Simulation summary

crystal, space group, system, method, remark, dipolar hyperfine coupling constant of ¹⁸¹Ta (T in A∥ = a_iso + 2T) [MHz]
HfO2, Pca21, "complex formed by Sc substituting for Hf and Ta substituting for Hf (ScHf–TaHf), charge -1, spin 1/2, about C1 symmetry, nucleus: Ta with 7 O at 1.98 to 2.33 Å, part of the defect and with the most spin", PBEsol on HSE06 geometries, "transition-metal guests' couplings missed their lab check; the electron may be partly the host's own; the orbital term is left out, and may be large; the isotropic part lacks core polarization", -68.9